Calculated properties

crystal  symmetry  system  method  result
Cd4SnS5  I4/mmm  -  DFT-LDA  volume 19.8 Å³/atom
YScCuAg  P4mm  -  HISS+SOC  computed band gap E_g 0.00 eV
AlBN2  Pmc21  biaxially strained by -3.6% in the (100) plane  DFT (PBEsol)  lowest zone-centre optic mode frequency (negative when imaginary) 255.9 cm-1; lattice thermal conductivity (κ_xx + κ_yy + κ_zz)/3 at room temperature 63.41 W/(m K); lattice thermal conductivity (κ_xx + κ_yy + κ_zz)/3 at room temperature with one isotope per element 64.16 W/(m K)
Ga4P2AsSb  P3m1  -  HSE06 hybrid DFT  formation enthalpy -0.37 eV/atom